Relaxed structures from a DFT study of these cases:
- H2 adsorbed on methylated amorphous SiO2 (a model of SiOCH), with 2.8 Si-CH3 and 1.4 OH per nm², carrying the product of O-H* + Ru(acac)2(CO)2 → O-Ru(acac)(CO)2* + Hacac
- the reaction Ru(acac)(CO)2* + H2 → RuH(CO)2* + Hacac on methylated amorphous SiO2 (a model of SiOCH), with 2.8 Si-CH3 and 1.4 OH per nm², carrying the product of O-H* + Ru(acac)2(CO)2 → O-Ru(acac)(CO)2* + Hacac

They can include metastable forms and reference structures, such as a clean host or a free molecule. Learned potentials proposed many of the starting structures, and made any amorphous part.

A slab (C11H26O60RuSi29), relaxed in r2SCAN+rVV10 with the first 34 atoms held:
127
Lattice="12.0481 0 0 -0.1842 12.0409 0 0 0 30" pbc="T T F"
H 6.495 8.504 6
H 1.397 2.37 6.221
H 5.891 4.253 6.189
H 11.44 11.547 6.236
O 0.269 11.59 6.618
O 0.771 2.226 6.933
O 8.161 3.645 7.092
H 10.634 4.226 7.212
Si 6.606 3.958 7.436
Si 6.571 8.685 7.449
Si 0.771 0.764 7.654
O 7.192 10.182 7.744
H 2.94 4.14 7.884
Si 9.444 3.98 8.027
O 5.941 2.668 8.148
O 7.549 7.546 8.092
O 5.076 8.57 8.086
O 2.237 0.405 8.21
O 6.488 5.182 8.481
O 9.145 0.083 8.704
O 11.695 0.874 8.784
O 9.067 5.368 8.81
O 3.884 10.753 8.875
O 9.703 2.679 8.951
Si 7.654 6.183 8.968
Si 7.948 10.878 9
Si 3.326 0.06 9.346
Si 10.2 1.178 9.301
Si 4.285 9.267 9.312
O 8.806 9.659 9.647
O 2.968 8.441 9.835
O 6.863 11.426 10.101
O 5.329 9.28 10.562
O 2.308 11.819 10.685
Si 3.008 4.298 9.331
O 3.007 5.893 9.469
O 4.475 1.164 9.665
Si 5.366 2.518 9.671
O 4.376 3.743 9.99
O 1.793 3.604 10.153
O 7.307 6.468 10.516
Si 2.85 7.024 10.581
O 6.534 2.647 10.811
O 10.322 1.08 10.902
Si 9.209 9.485 11.21
O 1.412 6.796 11.299
O 10.691 10.027 11.463
O 11.725 3.246 11.555
O 4.138 7.031 11.582
Si 1.293 3.314 11.669
O 9.021 7.973 11.722
Si 7.097 11.467 11.713
Si 10.47 2.308 11.949
O 9.048 3.148 11.886
Si 4.97 8.401 11.916
O 7.919 0.854 12.044
Si 7.578 2.419 12.037
Si 7.676 7.097 11.952
Si 2.011 0.299 12.132
O 8.189 10.36 12.096
O 1.981 1.933 12.211
O 0.329 11.825 12.336
O 6.409 7.97 12.519
O 1.687 4.574 12.648
O 5.873 11.255 12.749
Si 1.162 6.123 12.76
Si 11.442 10.596 12.774
O 3.967 9.247 12.861
O 8.001 5.968 13.035
O 0.296 9.338 13.25
O 2.759 11.638 13.265
O 10.77 1.78 13.423
O 11.705 6.135 13.365
O 7.061 2.754 13.54
H 9.243 3.888 13.729
O 1.944 7.165 13.754
Si 3.359 10.285 13.947
O 10.43 11.203 13.891
H 3.861 2.441 14.308
Si 1.139 8.479 14.334
Si 5.976 11.239 14.412
Si 10.346 0.67 14.542
O 9.191 4.28 14.611
Si 8.512 5.766 14.57
H 7.052 9.104 14.748
H 8.282 10.362 14.715
O 8.757 0.951 14.754
O 6.215 0.725 14.932
Si 7.403 1.836 14.889
H 2.635 3.544 14.932
Si 11.303 6.491 14.944
O 2.25 9.525 14.873
O 4.54 10.695 14.947
O 9.711 6.812 14.958
C 7.281 10.123 15.063
C 3.439 2.871 15.222
H 6.247 5.428 15.428
O 0.059 7.874 15.376
H 4.237 3.415 15.726
H 11.504 4.167 15.748
C 7.111 6.021 15.731
H 6.817 7.072 15.717
O 11.128 0.855 15.889
O 1.685 1.448 15.873
C 2.914 1.759 16.073
H 0.891 5.139 16.132
C 11.848 5.148 16.077
H 7.271 10.155 16.156
C 7.345 2.727 16.495
H 6.476 3.376 16.593
H 8.244 3.314 16.665
H 7.374 5.764 16.758
Ru 0.63 0.047 16.88
C 3.77 1.1 16.951
H 4.781 1.471 17.02
H 11.475 5.324 17.088
H 7.284 1.964 17.275
C 11.5 10.624 17.469
C 3.322 11.907 17.548
O 2.199 11.296 17.554
H 4.524 10.178 17.734
O 10.869 9.738 17.824
C 4.43 11.153 18.216
H 5.379 11.681 18.151
C 0.216 0.826 18.432
H 4.177 10.978 19.263
O 12.001 1.346 19.423

A slab (C11H28O60RuSi29), relaxed in r2SCAN+rVV10 with the first 34 atoms held:
129
Lattice="12.0481 0 0 -0.1842 12.0409 0 0 0 30" pbc="T T F"
H 6.495 8.504 6
H 1.397 2.37 6.221
H 5.891 4.253 6.189
H 11.44 11.547 6.236
O 0.269 11.59 6.618
O 0.771 2.226 6.933
O 8.161 3.645 7.092
H 10.634 4.226 7.212
Si 6.606 3.958 7.436
Si 6.571 8.685 7.449
Si 0.771 0.764 7.654
O 7.192 10.182 7.744
H 2.94 4.14 7.884
Si 9.444 3.98 8.027
O 5.941 2.668 8.148
O 7.549 7.546 8.092
O 5.076 8.57 8.086
O 2.237 0.405 8.21
O 6.488 5.182 8.481
O 9.145 0.083 8.704
O 11.695 0.874 8.784
O 9.067 5.368 8.81
O 3.884 10.753 8.875
O 9.703 2.679 8.951
Si 7.654 6.183 8.968
Si 7.948 10.878 9
Si 3.326 0.06 9.346
Si 10.2 1.178 9.301
Si 4.285 9.267 9.312
O 8.806 9.659 9.647
O 2.968 8.441 9.835
O 6.863 11.426 10.101
O 5.329 9.28 10.562
O 2.308 11.819 10.685
Si 3.014 4.297 9.332
O 3.005 5.892 9.466
O 4.472 1.164 9.662
Si 5.367 2.514 9.67
O 4.384 3.746 9.99
O 1.803 3.599 10.159
O 7.304 6.463 10.516
Si 2.847 7.022 10.578
O 6.537 2.623 10.808
O 10.326 1.091 10.904
Si 9.208 9.479 11.21
O 1.407 6.794 11.292
O 11.725 3.26 11.548
O 10.688 10.022 11.473
O 4.136 7.025 11.578
Si 1.295 3.317 11.673
O 9.02 7.966 11.718
Si 7.101 11.466 11.711
Si 10.465 2.33 11.939
O 9.037 3.156 11.878
Si 4.965 8.397 11.912
Si 7.578 2.408 12.036
Si 7.673 7.093 11.951
Si 2.006 0.294 12.134
O 7.941 0.844 12.059
O 8.177 10.345 12.092
O 1.968 1.931 12.224
O 0.319 11.832 12.34
O 6.404 7.964 12.517
O 1.681 4.578 12.653
O 5.868 11.268 12.737
Si 1.154 6.129 12.757
O 3.958 9.245 12.847
Si 11.418 10.616 12.789
O 8 5.967 13.038
O 0.261 9.368 13.307
O 2.746 11.626 13.268
O 10.756 1.827 13.429
O 11.693 6.136 13.359
O 7.05 2.74 13.533
O 1.923 7.182 13.746
H 9.205 3.883 13.786
O 10.36 11.251 13.848
Si 3.355 10.275 13.946
Si 1.127 8.49 14.356
Si 5.984 11.23 14.397
Si 10.33 0.703 14.528
Si 8.488 5.787 14.582
H 7.118 9.114 14.63
O 9.126 4.284 14.662
H 8.308 10.405 14.708
O 8.764 1.022 14.842
O 6.216 0.706 14.948
Si 7.364 1.858 14.91
Si 11.297 6.488 14.938
O 2.267 9.507 14.886
O 4.557 10.669 14.928
O 9.707 6.813 14.959
C 7.306 10.117 15.016
H 6.191 5.58 15.413
O 0.061 7.854 15.396
H 1.385 1.851 15.496
H 11.431 4.162 15.73
C 7.088 6.115 15.727
H 6.864 7.183 15.714
O 11.246 0.833 15.816
H 0.875 5.071 16.056
C 11.831 5.124 16.052
H 7.271 10.083 16.107
H 2.819 2.584 16.264
C 1.894 2.041 16.444
H 6.309 3.494 16.392
C 7.156 2.812 16.465
H 8.042 3.384 16.728
H 4.281 0.792 16.821
H 7.321 5.838 16.756
H 1.208 2.648 17.037
C 2.149 0.743 17.127
H 11.507 5.313 17.078
C 3.457 0.242 17.251
H 6.945 2.101 17.265
H 4.949 9.566 17.479
O 1.177 0.07 17.618
H 10.845 10.643 17.628
H 5.65 11.192 17.646
Ru 11.091 0.147 17.685
C 9.278 0.071 17.814
C 3.534 11.073 17.869
O 7.952 12.011 17.945
C 4.893 10.512 18.023
H 1.726 10.823 18.192
O 2.579 10.33 18.375
H 5.082 10.296 19.076
C 10.978 11.892 19.51
O 11.016 11.72 20.647

A slab (C11H28O60RuSi29), relaxed in r2SCAN+rVV10 with the first 34 atoms held:
129
Lattice="12.0481 0 0 -0.1842 12.0409 0 0 0 30" pbc="T T F"
H 6.495 8.504 6
H 1.397 2.37 6.221
H 5.891 4.253 6.189
H 11.44 11.547 6.236
O 0.269 11.59 6.618
O 0.771 2.226 6.933
O 8.161 3.645 7.092
H 10.634 4.226 7.212
Si 6.606 3.958 7.436
Si 6.571 8.685 7.449
Si 0.771 0.764 7.654
O 7.192 10.182 7.744
H 2.94 4.14 7.884
Si 9.444 3.98 8.027
O 5.941 2.668 8.148
O 7.549 7.546 8.092
O 5.076 8.57 8.086
O 2.237 0.405 8.21
O 6.488 5.182 8.481
O 9.145 0.083 8.704
O 11.695 0.874 8.784
O 9.067 5.368 8.81
O 3.884 10.753 8.875
O 9.703 2.679 8.951
Si 7.654 6.183 8.968
Si 7.948 10.878 9
Si 3.326 0.06 9.346
Si 10.2 1.178 9.301
Si 4.285 9.267 9.312
O 8.806 9.659 9.647
O 2.968 8.441 9.835
O 6.863 11.426 10.101
O 5.329 9.28 10.562
O 2.308 11.819 10.685
Si 3.019 4.299 9.33
O 3.038 5.895 9.452
O 4.474 1.16 9.66
Si 5.367 2.51 9.668
O 4.381 3.738 9.994
O 1.798 3.621 10.156
O 7.317 6.457 10.521
Si 2.858 7.019 10.567
O 6.536 2.614 10.806
O 10.317 1.084 10.905
Si 9.206 9.482 11.211
O 1.407 6.78 11.253
O 11.722 3.247 11.542
O 10.678 10.049 11.464
O 4.137 7.027 11.579
Si 1.29 3.322 11.668
O 9.03 7.968 11.72
Si 7.092 11.46 11.714
Si 10.456 2.326 11.938
O 9.031 3.153 11.861
Si 4.975 8.394 11.914
Si 7.576 2.407 12.036
Si 7.689 7.085 11.957
Si 2.004 0.305 12.13
O 7.926 0.839 12.085
O 8.166 10.337 12.094
O 1.98 1.943 12.213
O 0.31 11.863 12.339
O 6.413 7.952 12.516
O 1.658 4.585 12.652
Si 1.135 6.139 12.721
O 5.857 11.248 12.735
Si 11.402 10.649 12.781
O 3.979 9.244 12.858
O 8.028 5.964 13.047
O 11.666 6.178 13.3
O 0.244 9.398 13.291
O 2.748 11.628 13.253
O 10.723 1.843 13.438
O 7.056 2.762 13.531
O 1.904 7.197 13.704
H 9.231 3.847 13.814
O 10.333 11.282 13.83
Si 3.354 10.282 13.937
Si 1.113 8.504 14.32
Si 5.969 11.229 14.396
Si 10.32 0.719 14.549
Si 8.505 5.762 14.594
O 9.141 4.257 14.684
H 7.108 9.116 14.679
H 8.29 10.415 14.734
O 6.215 0.712 14.91
O 8.77 1.077 14.919
Si 7.344 1.878 14.909
Si 11.32 6.488 14.902
O 2.261 9.503 14.856
O 4.533 10.696 14.943
O 9.727 6.776 14.99
C 7.287 10.129 15.042
H 2.508 2.778 15.052
O 0.055 7.871 15.368
H 6.232 5.472 15.463
H 11.613 4.148 15.625
H 6.805 7.131 15.647
H 3.916 1.918 15.71
C 7.096 6.082 15.729
O 11.277 0.757 15.804
H 1.036 5.107 15.809
C -0.051 5.122 15.926
C 3.001 2.447 15.971
H 7.24 10.12 16.134
H 6.007 3.221 16.422
C 7.015 2.805 16.458
H 3.232 3.344 16.55
H 3.134 11.935 16.574
C 2.044 1.578 16.73
H 7.717 3.6 16.668
H 7.354 5.892 16.771
C 2.353 0.232 16.925
H 11.789 5.273 16.986
O 1.004 2.186 17.158
H 7.036 2.085 17.281
H 2.89 9.816 17.446
H 1.218 9.209 17.549
C 1.363 11.333 17.57
Ru 11.319 1.225 17.735
C 10.361 2.83 17.71
O 9.785 3.813 17.825
C 1.913 9.976 17.893
O 0.158 11.512 17.953
C 9.71 0.317 18.082
O 8.544 11.8 18.252
H 1.988 9.884 18.979
H 11.886 1.802 19.291
H 11.4 1.144 19.48

A slab (C11H28O60RuSi29), relaxed in r2SCAN+rVV10 with the first 34 atoms held:
129
Lattice="12.0481 0 0 -0.1842 12.0409 0 0 0 30" pbc="T T F"
H 6.495 8.504 6
H 1.397 2.37 6.221
H 5.891 4.253 6.189
H 11.44 11.547 6.236
O 0.269 11.59 6.618
O 0.771 2.226 6.933
O 8.161 3.645 7.092
H 10.634 4.226 7.212
Si 6.606 3.958 7.436
Si 6.571 8.685 7.449
Si 0.771 0.764 7.654
O 7.192 10.182 7.744
H 2.94 4.14 7.884
Si 9.444 3.98 8.027
O 5.941 2.668 8.148
O 7.549 7.546 8.092
O 5.076 8.57 8.086
O 2.237 0.405 8.21
O 6.488 5.182 8.481
O 9.145 0.083 8.704
O 11.695 0.874 8.784
O 9.067 5.368 8.81
O 3.884 10.753 8.875
O 9.703 2.679 8.951
Si 7.654 6.183 8.968
Si 7.948 10.878 9
Si 3.326 0.06 9.346
Si 10.2 1.178 9.301
Si 4.285 9.267 9.312
O 8.806 9.659 9.647
O 2.968 8.441 9.835
O 6.863 11.426 10.101
O 5.329 9.28 10.562
O 2.308 11.819 10.685
Si 3.021 4.298 9.331
O 3.035 5.894 9.455
O 4.475 1.16 9.66
Si 5.371 2.509 9.672
O 4.385 3.738 9.994
O 1.8 3.621 10.158
O 7.309 6.457 10.518
Si 2.855 7.019 10.567
O 6.537 2.61 10.817
O 10.316 1.083 10.906
Si 9.2 9.479 11.211
O 1.403 6.789 11.255
O 11.72 3.246 11.539
O 10.674 10.04 11.462
O 4.131 7.028 11.582
Si 1.288 3.321 11.668
O 9.022 7.963 11.721
Si 7.09 11.459 11.713
Si 10.463 2.317 11.947
O 9.036 3.144 11.882
Si 4.967 8.396 11.914
Si 7.579 2.398 12.049
Si 7.679 7.084 11.952
Si 2 0.306 12.128
O 7.932 0.831 12.086
O 8.159 10.331 12.095
O 1.977 1.942 12.21
O 0.303 11.864 12.321
O 6.405 7.949 12.514
O 1.646 4.589 12.651
Si 1.128 6.141 12.719
O 5.848 11.255 12.728
Si 11.406 10.646 12.77
O 3.971 9.245 12.861
O 8.011 5.958 13.04
O 11.652 6.189 13.29
O 0.266 9.401 13.268
O 2.731 11.622 13.255
O 10.756 1.831 13.444
O 7.07 2.744 13.551
O 1.894 7.19 13.714
H 9.209 3.849 13.809
O 10.342 11.267 13.83
Si 3.35 10.285 13.943
Si 1.113 8.51 14.314
Si 5.97 11.211 14.389
H 7.169 9.108 14.464
Si 10.356 0.704 14.557
Si 8.492 5.768 14.585
O 9.161 4.277 14.674
H 8.283 10.415 14.843
O 6.27 0.675 14.934
O 8.815 1.08 14.925
Si 7.378 1.856 14.927
Si 11.293 6.516 14.88
O 2.259 9.502 14.868
O 4.53 10.701 14.941
O 9.701 6.803 14.978
C 7.266 10.058 14.99
O 0.031 7.892 15.351
H 6.232 5.443 15.474
H 11.558 4.191 15.608
H 6.767 7.119 15.616
C 7.082 6.078 15.722
O 11.332 0.687 15.799
H 0.994 5.139 15.825
C 11.954 5.155 15.926
H 7.099 9.878 16.052
C 7.061 2.782 16.478
H 6.029 3.137 16.484
H 7.73 3.614 16.652
H 7.349 5.912 16.767
O 2.022 2.778 16.858
H 11.719 5.311 16.98
C 1.073 2.239 17.181
H 7.168 2.072 17.303
H 1.998 9.589 17.32
Ru 11.598 1.246 17.689
C 10.518 2.766 17.723
O 0.554 11.6 17.82
O 9.846 3.682 17.866
H 0.82 8.366 17.862
C 0.127 10.405 17.93
C 1.204 9.368 18.032
C 10.834 10.015 18.027
H 7.61 10.892 18.003
O 9.934 0.101 18.113
H 10.638 8.953 18.069
H 8.307 9.249 18.107
C 9.737 10.864 18.155
C 8.388 10.278 18.453
H 1.636 9.42 19.036
H 0.258 1.622 19.243
H 11.559 1.289 19.437
H 8.233 10.29 19.536

A slab (C11H26O60RuSi29), relaxed in r2SCAN+rVV10 with the first 34 atoms held:
127
Lattice="12.0481 0 0 -0.1842 12.0409 0 0 0 30" pbc="T T F"
H 6.495 8.504 6
H 1.397 2.37 6.221
H 5.891 4.253 6.189
H 11.44 11.547 6.236
O 0.269 11.59 6.618
O 0.771 2.226 6.933
O 8.161 3.645 7.092
H 10.634 4.226 7.212
Si 6.606 3.958 7.436
Si 6.571 8.685 7.449
Si 0.771 0.764 7.654
O 7.192 10.182 7.744
H 2.94 4.14 7.884
Si 9.444 3.98 8.027
O 5.941 2.668 8.148
O 7.549 7.546 8.092
O 5.076 8.57 8.086
O 2.237 0.405 8.21
O 6.488 5.182 8.481
O 9.145 0.083 8.704
O 11.695 0.874 8.784
O 9.067 5.368 8.81
O 3.884 10.753 8.875
O 9.703 2.679 8.951
Si 7.654 6.183 8.968
Si 7.948 10.878 9
Si 3.326 0.06 9.346
Si 10.2 1.178 9.301
Si 4.285 9.267 9.312
O 8.806 9.659 9.647
O 2.968 8.441 9.835
O 6.863 11.426 10.101
O 5.329 9.28 10.562
O 2.308 11.819 10.685
Si 3.019 4.299 9.33
O 3.036 5.895 9.454
O 4.473 1.161 9.66
Si 5.366 2.51 9.668
O 4.382 3.739 9.993
O 1.799 3.617 10.156
O 7.317 6.457 10.521
Si 2.858 7.019 10.569
O 6.534 2.612 10.808
O 10.319 1.086 10.904
Si 9.206 9.481 11.21
O 1.406 6.781 11.255
O 11.723 3.252 11.541
O 10.681 10.042 11.464
O 4.136 7.028 11.581
Si 1.292 3.322 11.668
O 9.029 7.967 11.719
Si 7.093 11.462 11.714
Si 10.454 2.334 11.929
O 9.029 3.158 11.852
Si 4.975 8.395 11.915
Si 7.576 2.407 12.035
Si 7.688 7.084 11.958
Si 2.003 0.303 12.13
O 7.93 0.84 12.084
O 8.169 10.339 12.093
O 1.977 1.94 12.214
O 0.309 11.858 12.337
O 6.413 7.953 12.516
O 1.665 4.585 12.65
Si 1.139 6.137 12.724
O 5.859 11.253 12.737
Si 11.404 10.643 12.779
O 3.981 9.246 12.862
O 8.028 5.965 13.049
O 11.672 6.171 13.308
O 0.243 9.396 13.302
O 2.742 11.624 13.255
O 10.715 1.846 13.43
O 7.062 2.762 13.532
O 1.909 7.197 13.705
H 9.226 3.855 13.804
O 10.331 11.281 13.824
Si 3.354 10.281 13.941
Si 1.116 8.499 14.327
Si 5.968 11.235 14.399
Si 10.305 0.719 14.528
Si 8.507 5.763 14.597
O 9.142 4.256 14.678
H 7.096 9.119 14.687
H 8.286 10.41 14.732
O 6.215 0.719 14.912
O 8.77 1.073 14.924
Si 7.345 1.884 14.915
Si 11.324 6.477 14.91
O 2.263 9.501 14.864
O 4.53 10.705 14.945
O 9.732 6.774 14.991
C 7.283 10.132 15.045
H 2.642 2.71 15.305
O 0.062 7.86 15.375
H 6.227 5.495 15.451
H 11.598 4.136 15.63
C 7.1 6.086 15.731
H 6.826 7.141 15.667
O 11.301 0.757 15.768
H 1.028 5.087 15.83
C -0.06 5.106 15.937
H 4.002 1.805 16.001
H 7.241 10.129 16.137
C 3.08 2.333 16.235
H 6.046 3.275 16.422
C 7.034 2.813 16.464
H 7.77 3.575 16.686
H 3.1 11.759 16.659
H 7.351 5.873 16.771
C 2.073 1.447 16.9
H 3.285 3.2 16.867
C 2.332 0.08 17.021
H 11.769 5.254 16.995
O 1.027 2.041 17.336
H 7.019 2.088 17.282
H 1.098 9.093 17.581
H 2.792 9.646 17.584
Ru 11.283 1.119 17.688
C 10.375 2.735 17.726
C 1.309 11.206 17.658
O 9.832 3.735 17.889
C 9.665 0.269 18.024
C 1.797 9.829 17.981
O 0.108 11.45 18.029
O 8.477 11.784 18.208
H 1.808 9.708 19.067

A slab (C6H20O58RuSi29), relaxed in r2SCAN+rVV10 with the first 34 atoms held:
114
Lattice="12.0481 0 0 -0.1842 12.0409 0 0 0 30" pbc="T T F"
H 6.495 8.504 6
H 1.397 2.37 6.221
H 5.891 4.253 6.189
H 11.44 11.547 6.236
O 0.269 11.59 6.618
O 0.771 2.226 6.933
O 8.161 3.645 7.092
H 10.634 4.226 7.212
Si 6.606 3.958 7.436
Si 6.571 8.685 7.449
Si 0.771 0.764 7.654
O 7.192 10.182 7.744
H 2.94 4.14 7.884
Si 9.444 3.98 8.027
O 5.941 2.668 8.148
O 7.549 7.546 8.092
O 5.076 8.57 8.086
O 2.237 0.405 8.21
O 6.488 5.182 8.481
O 9.145 0.083 8.704
O 11.695 0.874 8.784
O 9.067 5.368 8.81
O 3.884 10.753 8.875
O 9.703 2.679 8.951
Si 7.654 6.183 8.968
Si 7.948 10.878 9
Si 3.326 0.06 9.346
Si 10.2 1.178 9.301
Si 4.285 9.267 9.312
O 8.806 9.659 9.647
O 2.968 8.441 9.835
O 6.863 11.426 10.101
O 5.329 9.28 10.562
O 2.308 11.819 10.685
Si 3.017 4.298 9.331
O 3.012 5.893 9.47
O 4.473 1.164 9.662
Si 5.368 2.514 9.671
O 4.385 3.745 9.99
O 1.804 3.599 10.152
O 7.306 6.463 10.517
Si 2.849 7.024 10.581
O 6.536 2.624 10.814
O 10.327 1.087 10.903
Si 9.205 9.477 11.209
O 1.407 6.794 11.291
O 11.727 3.262 11.54
O 10.689 10.017 11.461
O 4.135 7.033 11.585
Si 1.298 3.318 11.667
O 9.02 7.965 11.718
Si 7.096 11.465 11.715
Si 10.469 2.332 11.929
O 9.042 3.155 11.869
Si 4.969 8.402 11.918
Si 7.581 2.41 12.039
Si 7.674 7.091 11.952
Si 2.004 0.296 12.131
O 7.937 0.844 12.064
O 8.181 10.349 12.093
O 1.964 1.93 12.215
O 0.314 11.831 12.33
O 6.409 7.966 12.517
O 1.684 4.577 12.645
O 5.868 11.263 12.745
Si 1.157 6.124 12.755
Si 11.429 10.602 12.769
O 3.975 9.251 12.866
O 8.002 5.965 13.038
O 0.27 9.357 13.288
O 2.733 11.622 13.264
O 10.766 1.818 13.417
O 11.698 6.133 13.36
O 7.083 2.756 13.544
H 9.216 3.89 13.748
O 1.93 7.175 13.743
O 10.377 11.233 13.845
Si 3.356 10.284 13.954
Si 1.133 8.483 14.345
Si 5.968 11.245 14.412
Si 10.331 0.688 14.493
O 9.175 4.285 14.629
Si 8.502 5.775 14.578
H 7.058 9.11 14.711
H 8.276 10.377 14.723
O 8.789 1.009 14.847
O 6.235 0.726 14.931
Si 7.39 1.861 14.914
Si 11.3 6.485 14.94
O 2.261 9.507 14.879
O 4.529 10.72 14.948
O 9.71 6.813 14.961
C 7.272 10.124 15.052
H 6.233 5.462 15.436
O 0.061 7.861 15.387
C 7.101 6.052 15.731
H 6.815 7.106 15.702
O 11.257 0.819 15.803
H 11.449 4.168 15.751
H 0.884 5.086 16.082
C 11.84 5.134 16.066
H 7.241 10.132 16.145
C 7.246 2.768 16.5
H 6.333 3.362 16.542
H 11.814 10.349 16.528
H 8.1 3.409 16.702
H 7.357 5.808 16.762
H 11.506 5.329 17.087
Ru -0.017 11.78 17.071
H 7.181 2.012 17.287
C 1.643 11.18 17.573
O 2.697 10.818 17.847
C 11.546 11.079 18.668
O 11.181 10.633 19.664

A slab (C6H20O58RuSi29), relaxed in r2SCAN+rVV10 with the first 34 atoms held:
114
Lattice="12.0481 0 0 -0.1842 12.0409 0 0 0 30" pbc="T T F"
H 6.495 8.504 6
H 1.397 2.37 6.221
H 5.891 4.253 6.189
H 11.44 11.547 6.236
O 0.269 11.59 6.618
O 0.771 2.226 6.933
O 8.161 3.645 7.092
H 10.634 4.226 7.212
Si 6.606 3.958 7.436
Si 6.571 8.685 7.449
Si 0.771 0.764 7.654
O 7.192 10.182 7.744
H 2.94 4.14 7.884
Si 9.444 3.98 8.027
O 5.941 2.668 8.148
O 7.549 7.546 8.092
O 5.076 8.57 8.086
O 2.237 0.405 8.21
O 6.488 5.182 8.481
O 9.145 0.083 8.704
O 11.695 0.874 8.784
O 9.067 5.368 8.81
O 3.884 10.753 8.875
O 9.703 2.679 8.951
Si 7.654 6.183 8.968
Si 7.948 10.878 9
Si 3.326 0.06 9.346
Si 10.2 1.178 9.301
Si 4.285 9.267 9.312
O 8.806 9.659 9.647
O 2.968 8.441 9.835
O 6.863 11.426 10.101
O 5.329 9.28 10.562
O 2.308 11.819 10.685
Si 3.016 4.297 9.331
O 3.008 5.892 9.466
O 4.471 1.165 9.662
Si 5.366 2.515 9.67
O 4.386 3.748 9.989
O 1.807 3.592 10.154
O 7.312 6.461 10.517
Si 2.85 7.022 10.578
O 6.533 2.623 10.81
O 10.325 1.088 10.903
Si 9.201 9.486 11.215
O 1.408 6.792 11.288
O 11.727 3.26 11.536
O 10.673 10.043 11.494
O 4.139 7.028 11.577
Si 1.298 3.315 11.668
O 9.026 7.97 11.717
Si 7.089 11.469 11.716
Si 10.461 2.339 11.922
O 9.035 3.16 11.857
Si 4.976 8.393 11.915
Si 7.577 2.413 12.037
Si 7.685 7.089 11.952
Si 2.005 0.292 12.131
O 7.934 0.847 12.065
O 8.167 10.348 12.097
O 1.964 1.927 12.224
O 0.317 11.832 12.349
O 6.415 7.958 12.515
O 1.681 4.575 12.645
O 5.857 11.273 12.743
Si 1.157 6.124 12.752
Si 11.42 10.618 12.805
O 3.988 9.235 12.876
O 8.021 5.964 13.036
O 2.751 11.605 13.243
O 0.249 9.362 13.317
O 10.746 1.834 13.414
O 11.697 6.129 13.357
O 7.076 2.765 13.538
O 1.927 7.18 13.735
H 9.21 3.877 13.758
O 10.393 11.263 13.899
Si 3.362 10.27 13.954
Si 1.128 8.478 14.355
Si 5.959 11.258 14.411
Si 10.317 0.726 14.519
O 9.168 4.274 14.638
Si 8.504 5.769 14.581
H 7.06 9.128 14.701
H 8.271 10.403 14.73
O 6.212 0.74 14.926
O 8.767 1.024 14.853
Si 7.368 1.876 14.914
Si 11.308 6.47 14.941
O 2.263 9.502 14.879
O 9.718 6.795 14.976
O 4.524 10.724 14.952
H 1.643 0.156 15.144
C 7.266 10.141 15.05
O 3.071 3.029 15.37
H 6.225 5.47 15.418
O 0.071 7.837 15.399
C 2.297 2.261 15.739
H 11.452 4.141 15.709
C 7.092 6.059 15.718
H 6.811 7.114 15.677
O 11.22 0.936 15.835
H 0.902 5.048 16.039
C 11.858 5.097 16.041
H 7.229 10.142 16.142
Ru 1.049 1.051 16.247
C 7.199 2.786 16.497
H 6.278 3.369 16.521
H 8.043 3.435 16.71
H 7.336 5.822 16.754
H 11.537 5.272 17.07
C 2.429 0.411 17.275
H 7.13 2.031 17.283
O 3.072 12.001 17.931
